Computed values

- (10-10)-oriented NaLiNb2Se4 surface (space group P-3m1), t_film = 9.1 Å: DFT (r2SCAN) work function 4.3 eV